{"compound": "an O vacancy with added N near the interface of amorphous Al2O3 on bixbyite In2O3(001)", "system": "5.2 Å into the amorphous Al2O3 from interface 1", "method": "HISS", "remark": "one site in one model; includes a wider rearrangement of the stack; the same calculation in HSE06 missed its lab check", "charge-transition level (+3/+2) above the valence band edge of bixbyite In₂O₃ [eV]": 2.89, "charge-transition level (+2/0) above the valence band edge of bixbyite In₂O₃ [eV]": 3.05, "charge-transition level (+2/-1) above the valence band edge of bixbyite In₂O₃ [eV]": 3.06}